First-principles data

DFT (r2SCAN) gives ScPd2Zn9 (space group R-3m) a unscreened plasma energy of free electrons of 3.38 eV, a least unscreened plasma energy over polarisations of 2.63 eV, a lowest plasmon of 13.04 eV, a plasmonic quality −ε1/ε2 at 633 nm of 0.08, a sunlight absorbed by an opaque piece of 38 % and a daylight through a 10 nm film of 20 %.
DFT (r2SCAN) predicts that Mg5AgIn6 (space group Immm, #71) has a unscreened plasma energy of free electrons of 8.37 eV, a least unscreened plasma energy over polarisations of 8.05 eV, a lowest plasmon of 11.45 eV, a plasmonic quality −ε1/ε2 at 633 nm of 0.87, a sunlight absorbed by an opaque piece of 17 % and a daylight through a 10 nm film of 13 %.
DFT (r2SCAN) gives BaPdPt2 (space group R-3m, #166) a unscreened plasma energy of free electrons of 2.70 eV, a least unscreened plasma energy over polarisations of 1.44 eV, a sunlight absorbed by an opaque piece of 44 %, a daylight through a 10 nm film of 21 %, a width of hyperbolic range of 0.00 eV and a mean interband ε2 from 800 to 2500 nm of 31.
DFT (r2SCAN) predicts that Ca2MoNi3P4 (space group P-4m2, #115) has a unscreened plasma energy of free electrons of 3.03 eV, a least unscreened plasma energy over polarisations of 1.53 eV, a lowest plasmon of 18.51 eV, a sunlight absorbed by an opaque piece of 48 %, a daylight through a 10 nm film of 29 % and a width of hyperbolic range of 0.00 eV.
DFT (r2SCAN) gives HfZrCSe (space group P-3m1, #164) a unscreened plasma energy of free electrons of 3.07 eV, a least unscreened plasma energy over polarisations of 2.38 eV, a lowest plasmon of 19.93 eV, a plasmonic quality −ε1/ε2 at 633 nm of 0.15, a sunlight absorbed by an opaque piece of 49 % and a daylight through a 10 nm film of 42 %.
DFT (r2SCAN) gives SrNi5Zn7 (space group Imm2, #44) a unscreened plasma energy of free electrons of 4.27 eV, a least unscreened plasma energy over polarisations of 2.77 eV, a lowest plasmon of 12.67 eV, a plasmonic quality −ε1/ε2 at 633 nm of 0.37, a sunlight absorbed by an opaque piece of 34 % and a daylight through a 10 nm film of 26 %.
r2SCAN+rVV10 predicts that Ba2Sn3Bi2 (space group C2/m) has a unscreened plasma energy of free electrons of 3.81 eV, a least unscreened plasma energy over polarisations of 1.99 eV, a lowest plasmon of 10.72 eV, a plasmonic quality −ε1/ε2 at 633 nm of 0.26, a sunlight absorbed by an opaque piece of 41 % and a daylight through a 10 nm film of 27 %.
DFT (r2SCAN) predicts that Zr5GaSb2 (space group I4/mcm, #140) has a unscreened plasma energy of free electrons of 2.82 eV, a least unscreened plasma energy over polarisations of 1.97 eV, a lowest plasmon of 17.23 eV, a sunlight absorbed by an opaque piece of 47 %, a daylight through a 10 nm film of 33 % and a width of hyperbolic range of 0.00 eV.
DFT (r2SCAN) gives TaV8W3 (space group P3m1, #156) a unscreened plasma energy of free electrons of 3.31 eV, a least unscreened plasma energy over polarisations of 2.74 eV, a lowest plasmon of 22.81 eV, a sunlight absorbed by an opaque piece of 40 %, a daylight through a 10 nm film of 11 % and a width of hyperbolic range of 0.00 eV.
DFT (r2SCAN) predicts that IrCu3 (space group P4/nmm, #129) has a unscreened plasma energy of free electrons of 5.74 eV, a least unscreened plasma energy over polarisations of 4.80 eV, a plasmonic quality −ε1/ε2 at 633 nm of 0.54, a sunlight absorbed by an opaque piece of 29 %, a daylight through a 10 nm film of 18 % and a width of hyperbolic range of 0.00 eV.
DFT (r2SCAN) predicts that YNiRuSi2 (space group I-4m2, #119) has a unscreened plasma energy of free electrons of 4.17 eV, a least unscreened plasma energy over polarisations of 3.68 eV, a lowest plasmon of 17.06 eV, a plasmonic quality −ε1/ε2 at 633 nm of 0.33, a sunlight absorbed by an opaque piece of 43 % and a daylight through a 10 nm film of 34 %.
DFT (r2SCAN) gives Ti6CuP2 (space group P-62m, #189) a unscreened plasma energy of free electrons of 3.01 eV, a least unscreened plasma energy over polarisations of 1.95 eV, a lowest plasmon of 18.22 eV, a sunlight absorbed by an opaque piece of 43 %, a daylight through a 10 nm film of 22 % and a width of hyperbolic range of 0.00 eV.